Simulation summary

derived from a calculation of effective masses (r²SCAN on HSE06+D3's structure, without spin-orbit coupling) gives Sc2CBr2 in P-3m1, trigonal a limited density-of-states mass of the electrons in r2SCAN of 1.71 mₑ.